First-principles data

the 180° domain wall on (21-30) in wurtzite CdSe (an IDB* with a kink every 2½ cells, whose step moves those kinks, at -3% biaxial strain across the polar axis) was studied in r²SCAN+rVV10 (remark: not checked against measurements), where its wall energy equals 154.5 mJ/m², its barrier for the whole wall to move one step equals 78.0 mJ/m², its field that removes the barrier for the whole wall to move at 0 K equals 22 MV/cm and its change in polarization across the wall equals 108.8 μC/cm².
the gas-phase dissociation Ru(CO)(PMe3)⁺ → Ru(PMe3)⁺ + CO was studied in ωB97M-V//ωB97X-D3(BJ) (remark: not checked against measurements; far from the other functionals), where its dissociation energy at 0 K equals 1.81 eV.
Within r²SCAN + a Boltzmann size-effect model, NiAs-type AuSn ((10-10) top surface, current in that plane and perpendicular to [-12-10], single crystal with fully diffuse surfaces) (remark: not checked against measurements; its bulk resistivity comes from a calculation that missed its lab check) is found to have a square-wire resistivity at 295 K (5 nm wide) of 45.5 μΩ cm, a square-wire resistivity at 295 K (10 nm wide) of 29.3 μΩ cm and a square-wire resistivity at 295 K (20 nm wide) of 21.0 μΩ cm.
Within HSE06 on r²SCAN geometries, an O atom (bonded to 1 In, 1 Ga and 1 Zn; 3.73 Å from the defect) at interstitial H (charge +1; as a hydroxyl; nearest metals Ga at 2.2 Å, Zn at 2.3 Å, Zn at 2.4 Å, In at 3.1 Å and Ga at 3.1 Å) in reduced-density amorphous InGaZnO4 (ρ = 4.75 g cm⁻³) (remark: such values missed their lab check; a learned potential made the glass; includes a lasting rearrangement of the glass) is found to have a quadrupole coupling C_Q of ¹⁷O of 5.88 MHz.
The reaction [C2H2N3]* + Mo(CO)6 → [C2H2N3]Mo(CO)5* + CO at a full inhibitor layer of 1,2,4-triazole (bound by triazole + NH2* → C2H2N3* + NH3; 3.4 per nm²) on amorphous Si3N4 with 4.3 NH2 and 4.3 NH per 100 Å² of surface (1.16 nm² cell, gas at 10 Pa) was studied in transition-state theory on HSE06-D3(BJ)//r²SCAN+rVV10 (remark: not checked against measurements; its edge-sharing tetrahedra may be unusually reactive; one patch of a glass that a learned potential made; the slab has a lower form; with estimated vibrations), where its Arrhenius activation energy of the reaction from the adsorbed state (250 °C) equals 1.29 eV, its log10 of the rate constant of the reaction from the adsorbed state in s⁻¹ (250 °C) equals 0.6, its log10 of the reverse rate constant in s⁻¹ (250 °C) equals 5.7 and its log10 of the reaction probability per collision (250 °C) equals -10.4.
Within r²SCAN+rVV10, Ti_3 on single-layer WSe2 (lowest form found, unreacted with the surface) (remark: this method missed its lab check; rests on an intact structure that is metastable against reacting with the surface) is found to have a binding energy per atom against isolated adatoms (positive if bound) of 1.11 eV, an energy to detach one atom as an isolated adatom of 2.43 eV, an energy per atom relative to the bulk metal of 2.23 eV and a binding energy per atom against free atoms (positive if bound) of 2.65 eV.
Within harmonic transition-state theory on rev-vdW-DF2, the elementary step SiHN(C(CH3)(NCH3))(CH3)* → SiH* + Me-amd* on the (111) surface of rhodium (Me-amd: N,N'-dimethylacetamidinate) (remark: this method missed its lab check on barriers) is found to have a log10 of the forward rate constant in s⁻¹ (200 °C) of 10.8, a log10 of the forward rate constant in s⁻¹ (300 °C) of 11.2, a log10 of the forward rate constant in s⁻¹ (400 °C) of 11.5 and a log10 of the backward rate constant in s⁻¹ (300 °C, per site at unit coverages) of 9.2.
atomic N/Ti(0001), clean surface (coverage 0.84 per nm²) was studied in vdW-DF2, where its shortest bond from adsorbate N to surface Ti equals 1.93 Å.
wurtzite-structure AlN containing 4.17 at.% lithium and 8.33 at.% hafnium relative to total cations (stress-free, one quasi-random Al42Hf4Li2N48 cell, single domain) was studied in r²SCAN+rVV10 (remark: not checked against measurements), where its piezoelectric constant e33 equals 1.82 C/m², its piezoelectric constant e31 equals -0.64 C/m², its piezoelectric constant e15 equals -0.30 C/m² and its piezoelectric constant e31,f of a clamped film equals -1.32 C/m².
Within ωB97X-D3(BJ), the transition state of the gas-phase oxidative addition Rh(acac) + H2O → RhH(acac)(OH) (triplet path; acac: acetylacetonate) is found to have a O-H distance (breaking bond) of 1.44 Å, a O-H Mayer bond order (breaking bond) of 0.33, a Rh-O distance (forming bond) of 2.03 Å, a Rh-O Mayer bond order (forming bond) of 0.61, a Rh-H distance (forming bond) of 1.58 Å and a Rh-H Mayer bond order (forming bond) of 0.65.
A C atom (bonded to 4 Si at 1.82 to 1.87 Å; 2.6 Å from the defect's centre; 1.5 Å into the 4H-SiC from the interface at the Si face (0001) of 4H-SiC) at a C dangling bond (backed by three Si, a C adatom on the hollow site) (charge 0; spin moment 1 μB; 0.4 Å into the amorphous SiO2 from the interface at the Si face (0001) of 4H-SiC) in a stack of SiO2/4H-SiC (polar faces, model 3) was studied in HSE06 (remark: one small model of the interface), where its intrinsic-atomic-orbital (IAO) charge of C (ground state) equals -1.11 e.
Cu at the Si position in 4H-silicon carbide (space group P63mc, No. 186) (4H polytype, charge -2, spin 1/2, on the hexagonal site of Si, about Cs symmetry, nucleus: C with 4 Si at 1.88 to 1.91 Å, 4.75 Å from the atom with the most spin, mean of 2 alike) was studied in r²SCAN on HSE06 geometries (remark: in a test radical the isotropic part was over 25% off the all-electron value), where its isotropic ¹³C hyperfine coupling a equals 13.4 MHz and its axial ¹³C hyperfine coupling b (A∥ = a + 2b) equals 4.66 MHz.
an O vacancy with added NH near the interface of amorphous Al2O3 on amorphous InGaZnO4 (0.7 Å into the amorphous InGaZnO4 from interface 2) was studied in HISS (remark: one site in one model; the passivant doesn't stay bonded at the defect; includes a wider rearrangement of the stack; the same calculation in HSE06 missed its lab check), where its transition level above valence band of amorphous InGaZnO4 (+2/0) equals 1.96 eV.
Within r²SCAN on r²SCAN+rVV10 geometries, a Cl atom (bonded to Ti) of intact adsorbed TiCl4 on clean α-Al2O3(0001) (coverage 0.73 per nm²) (remark: partly dissociated, with a bond stretched by over 18%) is found to have a Bader charge of Cl (ground state) of -0.51 e, a Bader charge of Cl (with the core hole, counting its charge) of 0.06 e and an adsorbate's gain of Bader electrons with the core hole (which overstates the charge transfer) of 0.29.
Within rev-vdW-DF2, HMe-amd adsorbed on Al/Rh-terminated RhAl(110) (HMe-amd: N,N'-dimethylacetamidine) is found to have a shortest bond from adsorbate N to surface Al of 1.91 Å, a shortest bond from adsorbate N to surface Rh of 2.41 Å, a shortest bond from adsorbate C to surface Rh of 2.11 Å, a longest C-N bond length within the adsorbate of 1.55 Å and a C-C bond length within the adsorbate of 1.53 Å.
the nitrogen-on-oxygen substitutional defect in Ga2O3 (amorphous) (at an O site originally bonded to Ga at 1.84 Å, Ga at 1.84 Å, Ga at 1.91 Å) was studied in HSE06 (remark: a learned potential made the glass; not checked against measurements, and a related check on crystals missed; one site in one model; may include the glass's own relaxation), where its transition level above valence band (+1/-1) equals 1.64 eV.